DFT results

amorphous InGaZnO4 of low density (5.24 g/cm³), O atom (bonded to 3 In and 1 Ga at 1.84 to 2.34 Å), defect-free, quenched sample 8
functional: HSE06 on r2SCAN geometries
remark: such values missed their lab check; a learned potential made the glass
¹⁷O NMR quadrupolar coupling parameter C_Q: -2.36 MHz